At the r²SCAN level, an O atom (bonded to 3 Ga; 3.18 Å from the defect) at interstitial H (charge -1; as a hydroxyl; nearest metals Ga at 2.4 Å, Ga at 2.5 Å, Ga at 2.8 Å, Ga at 3.0 Å and Ga at 3.2 Å) in amorphous Ga-Zn oxide (Ga:Zn = 5:1) (remark: such values missed their lab check; a learned potential made the glass; metals trap two of the electrons; includes a lasting rearrangement of the glass) shows a nuclear quadrupole coupling constant C_Q of ¹⁷O of 5.49 MHz and an asymmetry parameter η of the electric field gradient tensor of 0.44.
According to HSE06 on r2SCAN geometries, an O atom (bonded to 3 Ga and 1 Zn; to 2 Ga and 1 Zn without the defect; 3.51 Å from the defect) at an O vacancy (charge +2; the missing O was bonded to 2 Ga and 1 Zn; nearest metals Zn at 2.2 Å, Ga at 2.9 Å, Ga at 3.4 Å, Ga at 3.4 Å and Zn at 3.4 Å) in amorphous GaZnO_x (Ga/Zn = 2/1) (remark: such values missed their lab check; a learned potential made the glass; includes a lasting rearrangement of the glass) has a nuclear quadrupole coupling constant C_Q of ¹⁷O of 2.42 MHz.
According to r²SCAN, an O atom (bonded to 2 In and 1 Ga; to 1 In and 2 Ga without the defect; 3.86 Å from the defect) at interstitial H (charge -1; as a hydroxyl; nearest metals Ga at 2.6 Å, In at 2.6 Å, In at 2.6 Å, Ga at 3.1 Å and In at 3.2 Å) in amorphous InGaO_x (In/Ga = 1/1) (remark: such values missed their lab check; a learned potential made the glass; it may ionize in a larger cell; metals trap two of the electrons, and in HSE06 such forms are almost never as stable as charge +1; includes a lasting rearrangement of the glass) has a nuclear quadrupole coupling constant C_Q of ¹⁷O of 5.66 MHz and an asymmetry parameter η of the electric field gradient tensor of 0.26.
At the r²SCAN level, an O atom (bonded to 1 In and 2 Ga; 2.70 Å from the defect) at an O vacancy holding one H (charge +1; as H on metal; the missing O was bonded to 3 Ga and 1 Zn; nearest metals Ga at 1.8 Å, Ga at 2.0 Å, Ga at 2.4 Å, Zn at 2.6 Å and Ga at 3.6 Å) in amorphous In-Ga-Zn-O (In:Ga:Zn = 1:4:1) (remark: such values missed their lab check; a learned potential made the glass) shows a nuclear quadrupole coupling constant C_Q of ¹⁷O of 5.70 MHz and an asymmetry parameter η of the electric field gradient tensor of 0.13.
According to r²SCAN, an O atom (bonded to 4 In; 4.00 Å from the defect) at interstitial H (charge +1; as a hydroxyl; nearest metals In at 2.4 Å, In at 2.4 Å, In at 3.0 Å, Ga at 3.1 Å and Ga at 3.1 Å) in amorphous InGaO_x (In/Ga = 2/1) (remark: such values missed their lab check; a learned potential made the glass) has a nuclear quadrupole coupling constant C_Q of ¹⁷O of 3.41 MHz and an asymmetry parameter η of the electric field gradient tensor of 0.58.
According to r²SCAN, an O atom (bonded to 1 In and 2 Ga; 2.59 Å from the defect) at interstitial H (charge -1; as H on metal; nearest metals In at 1.7 Å, In at 3.0 Å, Ga at 3.1 Å, Ga at 3.3 Å and Ga at 3.6 Å) in amorphous In-Ga-Zn oxide (In:Ga:Zn = 2:3:1) (remark: such values missed their lab check; a learned potential made the glass; usually not the lowest form at this charge) has a nuclear quadrupole coupling constant C_Q of ¹⁷O of 5.78 MHz and an asymmetry parameter η of the electric field gradient tensor of 0.45.
At the HSE06 on r2SCAN geometries level, an O atom (bonded to 1 In and 3 Zn; to 1 In and 2 Zn without the defect; 2.68 Å from the defect) at an O vacancy with one H 2.5 Å away (charge -1; as H on metal; the missing O was bonded to 1 In and 3 Zn; the metals nearest to the vacant site are Zn at 1.5 Å, Zn at 1.7 Å, In at 2.1 Å, Zn at 2.1 Å and Zn at 3.1 Å) in amorphous In-Zn oxide (In:Zn = 1:3) (remark: such values missed their lab check; a learned potential made the glass; it may ionize in a larger cell; metals trap two of the electrons, and in HSE06 such forms are almost never as stable as charge +1; the sign means little, as η is near 1) shows a nuclear quadrupole coupling constant C_Q of ¹⁷O of 3.25 MHz.
According to HSE06 on r2SCAN geometries, an O atom (bonded to 3 In; 3.81 Å from the defect) at interstitial H (charge +1; as a hydroxyl; nearest metals In at 2.5 Å, In at 2.6 Å, In at 2.7 Å, In at 2.8 Å and In at 2.9 Å) in amorphous In2O3 (remark: such values missed their lab check; a learned potential made the glass) has a nuclear quadrupole coupling constant C_Q of ¹⁷O of 4.49 MHz.
According to HSE06 on r2SCAN geometries, an O atom (bonded to 1 In and 2 Ga; to 2 In and 2 Ga without the defect; 2.54 Å from the defect) at an O vacancy (charge +2; the missing O was bonded to 1 In, 1 Ga and 2 Zn; nearest metals In at 2.2 Å, Zn at 2.3 Å, Ga at 2.5 Å, Zn at 2.6 Å and In at 3.6 Å) in amorphous In-Ga-Zn-O (In:Ga:Zn = 3:2:1) (remark: such values missed their lab check; a learned potential made the glass; includes a lasting rearrangement of the glass) has a nuclear quadrupole coupling constant C_Q of ¹⁷O of 6.34 MHz.
At the LAK on r2SCAN geometries level, an O atom (bonded to 2 In and 2 Zn at 2.07 to 2.32 Å) in amorphous InZnO_x (In/Zn = 2/1) (pristine, quenched model 4) (remark: such values missed their lab check; a learned potential made the glass) shows a nuclear quadrupole coupling constant C_Q of ¹⁷O of -2.08 MHz.
According to r²SCAN, an O atom (bonded to 1 Ga and 3 Zn; 2.89 Å from the defect) at interstitial H (charge +1; as a hydroxyl; nearest metals Ga at 2.4 Å, Zn at 2.4 Å, Zn at 2.5 Å, Ga at 2.6 Å and Zn at 2.7 Å) in amorphous GaZnO_x (Ga/Zn = 1/5) (remark: such values missed their lab check; a learned potential made the glass; the sign means little, as η is near 1) has a nuclear quadrupole coupling constant C_Q of ¹⁷O of -3.07 MHz and an asymmetry parameter η of the electric field gradient tensor of 0.94.
According to LAK on r2SCAN geometries, an O atom (bonded to 2 Ga and 1 Zn; 3.46 Å from the defect) at an O vacancy with one H 3.8 Å away (charge -1; as H on metal; the missing O was bonded to 3 Ga; the metals nearest to the vacant site are Ga at 1.4 Å, In at 2.1 Å, Zn at 2.4 Å, Ga at 3.3 Å and Ga at 3.4 Å) in amorphous In-Ga-Zn-O (In:Ga:Zn = 1:3:2) (remark: such values missed their lab check; a learned potential made the glass; metals trap two of the electrons, and in HSE06 such forms are almost never as stable as charge +1) has a nuclear quadrupole coupling constant C_Q of ¹⁷O of 5.14 MHz.
At the HSE06 on r2SCAN geometries level, an O atom (bonded to 4 In; 2.52 Å from the defect) at interstitial H (charge -1; as H on metal; nearest metals In at 1.8 Å, In at 2.3 Å, In at 2.5 Å, In at 3.1 Å and In at 3.1 Å) in amorphous InZnO_x (In/Zn = 5/1) (remark: such values missed their lab check; a learned potential made the glass; usually not the lowest form at this charge; includes a lasting rearrangement of the glass) shows a nuclear quadrupole coupling constant C_Q of ¹⁷O of -1.54 MHz.
According to r²SCAN, an O atom (bonded to 1 In and 2 Ga; 3.22 Å from the defect) at interstitial H (charge -1; as a hydroxyl; nearest metals Ga at 2.5 Å, Ga at 2.5 Å, Ga at 2.6 Å, Ga at 2.6 Å and Ga at 2.9 Å) in amorphous In-Ga oxide (In:Ga = 1:5) (remark: such values missed their lab check; a learned potential made the glass; metals trap two of the electrons, and in HSE06 such forms are almost never as stable as charge +1; includes a lasting rearrangement of the glass) has a nuclear quadrupole coupling constant C_Q of ¹⁷O of 4.75 MHz and an asymmetry parameter η of the electric field gradient tensor of 0.28.
At the r²SCAN level, an O atom (bonded to 1 Ga and 3 Zn; 2.91 Å from the defect) at an O vacancy holding one H (charge +1; as H on metal; the missing O was bonded to 1 Ga and 3 Zn; nearest metals Zn at 1.8 Å, Zn at 1.9 Å, Zn at 2.8 Å, Ga at 3.0 Å and Zn at 3.2 Å) in amorphous Ga-Zn oxide (Ga:Zn = 1:2) (remark: such values missed their lab check; a learned potential made the glass; includes a lasting rearrangement of the glass; the sign means little, as η is near 1) shows a nuclear quadrupole coupling constant C_Q of ¹⁷O of 3.44 MHz and an asymmetry parameter η of the electric field gradient tensor of 0.96.
According to r²SCAN, an O atom (neighbours Ga at 1.92 Å (which has 5 O), In at 2.13 Å (6 O), In at 2.20 Å (5 O); 3.28 Å from the defect) at an O vacancy holding one H (charge -1; as H on metal; the missing O was bonded to 2 In and 2 Ga; nearest metals In at 1.8 Å, Ga at 2.0 Å, In at 2.1 Å, Ga at 2.5 Å and Ga at 3.7 Å) in amorphous In-Ga oxide (In:Ga = 1:2) (remark: such values missed their lab check; a learned potential made the glass; metals trap two of the electrons, and in HSE06 such forms are almost never as stable as charge +1) has a nuclear quadrupole coupling constant C_Q of ¹⁷O of 5.12 MHz and an asymmetry parameter η of the electric field gradient tensor of 0.37.